r2SCAN+rVV10 gives the reaction In(dmae)3* + 3 H* (on O) → In vacancy holding 3 H + In(dmae)3(g) (dmae = 2-dimethylaminoethoxide) at a top In atom (originally bonded to 5 O) on In$_2$O$_3$ (bixbyite), (111) surface, no adsorbates (1.78 nm² cell) (remark: not checked against measurements; a state may be metastable; crowded by its periodic images; the last uptake includes an O atom's return to its site) a desorption energy of the volatile etch product of 4.04 eV.
DFT-r2SCAN gives N on O's site in amorphous In-Ga-Zn oxide (In:Ga:Zn = 2:1:1) (at an O site originally bonded to Ga at 1.87 Å, In at 2.10 Å, In at 2.25 Å) (remark: a learned potential made the glass; not checked against measurements, and a related check on crystals missed; one site in one model) a (+/-) level relative to the valence band maximum of 0.77 eV.
LAK on r2SCAN geometries predicts that an In atom (neighbours O at 2.11, 2.16, 2.19, 2.19, 2.20 and 2.27 Å; nearest metal Ga at 3.12 Å; 2.08 Å from the defect) at an O vacancy (charge +2; the missing O was bonded to 2 In and 2 Ga; nearest metals In at 2.1 Å, Ga at 2.4 Å, Ga at 2.5 Å, In at 2.5 Å and Ga at 3.6 Å) in amorphous In-Ga-O with In:Ga = 1:2 (remark: such values missed their lab check, which had only other elements; a learned potential made the glass) has a ¹¹⁵In quadrupolar coupling constant C_Q of 124 MHz and an EFG asymmetry parameter η of 0.85.
HSE06 ΔSCF on r2SCAN geometries gives an O atom (neighbours Ga at 1.85 Å (which has 4 O), Zn at 2.03 Å (4 O), In at 2.13 Å (5 O); 3.26 Å from the defect) at an O vacancy (charge +2; the missing O was bonded to 3 In; nearest metals In at 2.3 Å, In at 2.5 Å, In at 3.0 Å, In at 3.2 Å and In at 3.3 Å) in a-In–Ga–Zn–O with cation ratio In:Ga:Zn = 5:1:6 (remark: not checked against measurements; a learned potential made the glass; includes a lasting rearrangement of the glass; without the cell's charged background, about 0.2 eV higher per unit of positive charge) an O 1s core-level shift (CLS) from the mean O binding energy in the pristine film of -0.06 eV.
CCSD(T)//PBE0-D3(BJ) predicts that the gas-phase reaction TiMe2 → TiMe + Me (remark: a large T1 diagnostic) has a BDE at 298 K of 272.6 kJ mol⁻¹.
rev-vdW-DF2 predicts that pyridine adsorbed on bare CoSi2(111), ending in a Si-Co-Si trilayer (coverage 0.91 per nm², intact) has a shortest adsorbate–surface N–Si distance of 1.94 Å.
rev-vdW-DF2 gives cyclo[CH(SiI2)CHCHCHCH] adsorbed on Si-terminated IrSi(011) (axes b < a < c) (remark: some starts fell apart, so it may be short-lived) a longest carbon-carbon bond length in the adsorbate of 1.56 Å.
transition-state theory on r2SCAN+rVV10 predicts that (cyclopentadienyl)tris(dimethylamido)hafnium adsorbed on a full inhibitor layer of methanesulfonic acid (bound by MeSO3H + OH* → CH3SO3* + H2O; 4.2 per nm²), less one molecule per cell, on amorphous HfO$_2$ surface with an OH density of 6.7 nm⁻² (1.19 nm² cell) (remark: not checked against measurements; one patch of a glass that a learned potential made; the reference layer relaxed to a lower form; with estimated vibrations) has an Arrhenius E$_{des}$ for intact molecular desorption at 250 °C of 0.81 eV, a log₁₀ of the Arrhenius prefactor for desorption of the intact molecule, in s⁻¹, at 250 °C of 19.1, a log10(k$_{des}$/s⁻¹) for molecular desorption at 150 °C of 9.5, a log10(k$_{des}$/s⁻¹) for molecular desorption at 250 °C of 11.3 and a log10(k$_{des}$/s⁻¹) for molecular desorption at 350 °C of 12.6.
optB88-vdW//rev-vdW-DF2 gives the reaction TiCpCl2* → TiCpCl* + Cl* on Al-terminated γ-TiAl(110) (remark: this method puts whole depositions too far uphill) an energy change of the surface reaction, each species adsorbed on its own of 0.22 eV.
rev-vdW-DF2 predicts that BH$_2$F adsorbed on the Mo(110) surface has an adsorption zero-point energy difference, adsorbed minus free state of 0.02 eV, a net charge of the adsorbed species by Bader analysis of -0.72 e, a work function shift on adsorption at 1 adsorbate per 1.12 nm² of 0.02 eV and a highest harmonic vibrational frequency of the adsorbate of 1835 cm-1.
rev-vdW-DF2 predicts that the N_Al defect in the topmost plane of the Al-terminated (100) surface of NiAl (N relaxes off the site) (remark: this method missed its lab check on pure metals; the clean slab may be magnetic; metastable, as the impurity lies over 1 eV lower away from the site) has a substitution energy of N for Al (N referenced to gas-phase NH$_3$ minus 3/2 H$_2$, Al to solid Al) of 2.46 eV.
DD-r2SCAN predicts that a complex of a tungsten-on-indium substitution and a native oxygen interstitial in InGaZnO$_4$ (space group P2/m) (with its cations ordered, in its lowest form at each charge) (remark: not checked against measurements) has a relaxation volume (charge state +3, electron reservoir at the VBM) of 14.2 Å³, a relaxation volume in charge state +3 with the Fermi level at the conduction band minimum of 25.3 Å³, a slope of defect formation energy vs. (001) biaxial tensile strain, charge state +3, Fermi level at VBM of 205 meV/% and a slope of defect formation energy vs. tensile strain, uniaxial stress along [100], charge +3, Fermi level at the valence band edge of -17 meV/%.